Calculated properties

We ran GGA-PBEsol on SnTa₂ [No. 194] and found that its atomic volume is 18.5 Å3/atom.
We ran PET-OMAD-S (machine-learned potential) on Rh3Pb2S2 [R-3m] (-1.6% biaxial strain in the (0001) plane) and found that its atomic volume is 18.1 Å3/atom.
We ran rev-vdW-DF2 on AsBiSe₂Te [No. 166] and found that its atomic volume is 27.6 Å3/atom.
We ran r²SCAN on Al₂Au₂Ba [No. 139] (at 0.5 GPa) and found that its atomic volume is 23.2 Å3/atom.